crystal, system, theory, remark, result
α-cristobalite SiO2(101) with 4.9 single silanols per nm², "band of the scissor of NH2 bonded to Mo (one mode per cell) at the reacting site after the step O-MoCl4* + NH3 → O-MoCl3(NH2)* + HCl (earlier: MoCl5 binds at O-H and loses Cl as HCl), 1.6 nm² cell", GGA-PBEsol, not checked against measurements; the product may have lower forms, "infrared intensity (per cell, field normal to the surface) 4.2 km/mol"
H/Si(110) (H-capped everywhere but the reacting site), "band of the Si-H stretch of SiH bonded to Si (one mode per cell) at the reacting site after the step SiH2CH3* → SiH* + CH4(g) (at two bonded surface atoms (Si-SiH2CH3 and Si-H)), cell area 1.3 nm²", GGA-PBEsol, "not checked against measurements; the product may have lower forms; rough, from few k-points", "infrared intensity (per cell, summed over both in-plane directions) 250 km/mol"